am-InGaZnO4, O atom (bonded to 2 In, 1 Ga and 1 Zn at 1.80 to 2.37 Å), defect-free, quenched sample 7
functional: r2SCAN
remark: such values missed their lab check; a learned potential made the glass; the sign means little, as η is near 1
NQCC C_Q for ¹⁷O: -3.53 MHz
electric field gradient asymmetry parameter: 0.93